DFT-r2SCAN gives NaLiRaSnSe4 (space group I-4) (+3.6% uniaxial strain along [001]) a lowest zone-center optical phonon frequency (negative if imaginary) of 55.92 cm-1, an average ε_∞ of 4.896, a mean long-wavelength refractive index of 2.213 and a linear birefringence (e-ray index minus o-ray index) of -0.003.
PET-OMat-S (machine-learned potential) gives HfTiMoZn (space group F-43m) a lowest zone-center optical phonon frequency (negative if imaginary) of 149.2 cm-1.
DFT-r2SCAN predicts that BaAg2TiF8 (space group #10) (+0.75% biaxial strain in the (100) plane) has a lowest zone-center optical phonon frequency (negative if imaginary) of 41.77 cm-1, an average ε_∞ of 2.734 and a mean long-wavelength refractive index of 1.654.
DFT-PBEsol gives YRhC2 (space group #38) (-2% uniaxial strain along [010]) a lowest zone-center optical phonon frequency (negative if imaginary) of 152.6 cm-1.
HISS predicts that VGeO4 (space group #82) (-3% uniaxial strain along [001], other dimensions held) has a lowest zone-center optical phonon frequency (negative if imaginary) of 130.6 cm-1.
r²SCAN+D3(BJ) predicts that SiP (silicon monophosphide) (space group #12) (+1.5% uniaxial strain along [010]) has a lowest zone-center optical phonon frequency (negative if imaginary) of 98.38 cm-1.
DFT-PBEsol predicts that NiO (nickel monoxide) (space group #156) has a lowest zone-center optical phonon frequency (negative if imaginary) of 35.90 cm-1.
DFT-PBEsol predicts that CaZnF5 (space group #15) (on the lattice of SrZnF5) has a lowest zone-center optical phonon frequency (negative if imaginary) of 76.39 cm-1.
DFT-PBEsol gives AlB2-type CrB2 (space group P6/mmm) (+0.75% biaxial strain in the (11-20) plane) a lowest zone-center optical phonon frequency (negative if imaginary) of 414.3 cm-1.
PET-MAD-S 1.6 (machine-learned potential) predicts that ZrV5C6 (space group #123) has a lowest zone-center optical phonon frequency (negative if imaginary) of 97.92 cm-1.
SevenNet-0 (machine-learned potential) predicts that MgYScPd2 (space group #119) has a lowest zone-center optical phonon frequency (negative if imaginary) of 54.58 cm-1.
rVV10 predicts that SrIn2I4 (space group #12) (-0.8% biaxial strain in the (010) plane) has a lowest zone-center optical phonon frequency (negative if imaginary) of 26.06 cm-1.